Formula & Space group & Case & Theory & Remark & net magnetic moment μ [μ_B/atom] \\
\hline
F6 N1 O2 Pt1 & Cmmm, No. 65 & - & MN15-L & - & 0.1 \\
VTi2 & Fd-3m & - & LDA (VWN) & - & 0.0 \\
Co3 Cu3 Sn2 & Amm2, No. 38 & - & vdW-DF2 & - & 0.3 \\
N3 V1 Zr2 & Immm, No. 71 & uniaxial [100] strain of -0.5% & GGA-PBEsol & - & 0.2 \\
Ag1 Cu2 Ni3 & P3̄m1, No. 164 & - & r2SCAN+rVV10 & - & 0.2 \\
Ag1 O6 V2 & P1̄, No. 2 & pressure: 6 GPa & r2SCAN meta-GGA & - & 0.0 \\
C4H10Br2CuN10 & P-1 & at 4 GPa & r2SCAN+D3(BJ) & - & 0.0 \\
Fe1 Nb2 S6 & Cm, No. 8 & Cm-type order, 56% pairs of dissimilar atoms & HSE06+D3(BJ) & - & 0.1 \\
Co2 Ni1 Ta1 & I4̄m2, No. 119 & shear strain of +3% between the [100] and [001] directions & WC & - & 0.4 \\
Fe1 Ge2 Ti2 & P4/mbm, No. 127 & - & GGA-PBEsol & - & 0.2 \\
Cu1 Ni2 & P3̄m1, No. 164 & (0001)-plane biaxial strain: +1.5% & GGA-PBEsol & - & 0.3 \\
FePd4 & I4/m & spins parallel & AM05 & - & 0.9 \\
Mg1 Mn1 Se2 & P4̄m2, No. 115 & (001)-plane biaxial strain: -1% & DFT-LDA & - & 1.2 \\
Mn7 Pd9 & I4/mmm, No. 139 & (110)-plane biaxial strain: +2.4% & GGA-PBEsol & not the ground state & 1.9 \\
In5 Mn1 Pt6 & Immm, No. 71 & - & HSE06 hybrid DFT & - & 0.4 \\
C2 Ni1 O6 Pb1 & R3̄m, No. 166 & pressure: 2.5 GPa & M05-2X & - & 0.2 \\